Simulation summary

aqueous cleavage of the Si-O bond of Si(CH3)3-OSiH3 (a cluster model of a low-k organosilicate) by water (helped by H2PO4⁻), 1 M etchant, +3 explicit H2O, direct reaction, no adduct formed by r2SCAN-D4/SMD//B3LYP-D4 (remark: this method missed its lab check; the change with temperature is unreliable) → base-10 logarithm of the per-bond Eyring rate in s⁻¹ at 80 °C and an etchant concentration of 1 mol L⁻¹ -7.9, base-10 logarithm of the per-bond Eyring rate in s⁻¹ at 160 °C and an etchant concentration of 1 mol L⁻¹ -5.6
face-centered cubic Rh, He hopping between interstitial positions, path: the lowest for long-range travel by PBEsol (remark: this method missed its lab check) → lowest principal value of the elastic dipole difference, saddle point minus orientation-averaged ground state (positive = expansive) -2.8 eV, middle principal value of the elastic dipole difference between the transition state and the orientational average of the ground state, positive for expansion 1.0 eV, highest principal value of the activation elastic dipole tensor (saddle point minus orientation-averaged ground state, positive for expansion) 6.8 eV